At the PBE level, a (001)-oriented surface of orthorhombic ordered Mg0.6Zn0.4O [Immm] (15.1 Å thick) shows an electron affinity of 4.48 eV. At the PET-OMAD-S (machine-learned potential) level, orthorhombic W2MoSi6 [C222] shows a lowest optical phonon at the zone centre (negative if imaginary) of 145.3 cm⁻¹. According to r2SCAN, a (11-20)-oriented surface of hexagonal La3ScGe3 [P-6m2] (11.7 Å thick) has a work function of 3.04 eV. At the PBEsol level, rhombohedral Ni3CuAl4 [R-3m] shows a lattice constant a of 4.077 Å and a lattice constant c of 19.99 Å. According to PET-OMat-S (machine-learned potential), monoclinic Co2SbAsS2 [P21] has a shear modulus (Hill average) of 79.95 GPa, a Young's modulus (Hill average) of 197.3 GPa, a Poisson's ratio (Hill average) of 0.234, a longitudinal speed of sound in a polycrystal of 5.854 km/s, a transverse speed of sound in a polycrystal of 3.449 km/s and an elastic Debye temperature of 455.5 K. According to PET-OMat-S (machine-learned potential), the (111) surface of NiSi2 [Fm-3m] (12.6 Å film) has a surface energy of 1.11 J/m². At the LDA level, hexagonal La3Si3Sb [P-6m2] shows a density of states within about 0.4 eV of the Fermi level of 0.524 states/eV per atom. According to optB88-vdW, the Cd_{In} defect (site 2 of 2) in trigonal InGa2N3 [P3m1] (1 of 6 replaced) (remark: doubtful: it includes the strain energy of another functional's geometry) has a substitution energy of 1.41 eV. According to PBE, a (10-11)-oriented surface of rhombohedral lithium orthotellurate [R-3] (10.0 Å thick) has a mean distance to the nearest neighbour of 1.924 Å, a distance between the film's outermost nuclei of 8.577 Å and a shortest distance between two atoms of 1.853 Å. According to PBE, the N_{i}^{×} defect in tetragonal ordered Hf0.5Ti0.5N [P4/mmm] (32 atoms per supercell, pure elements as reference) (remark: doubtful: it includes the strain energy of another functional's geometry) has a defect formation energy of 2.65 eV. At the PBEsol level, a (010)-oriented surface of monoclinic PtPdSi2 [P21/m] (3.6 Å thick) shows a mean distance to the nearest neighbour of 2.409 Å, a distance between the film's outermost nuclei of 2.610 Å and a shortest distance between two atoms of 2.400 Å. At the PET-OMAD-S+D3(BJ) (machine-learned potential) level, W2Mo3S3Se7 [Cm] shows an energy of formation of -0.78 eV per atom.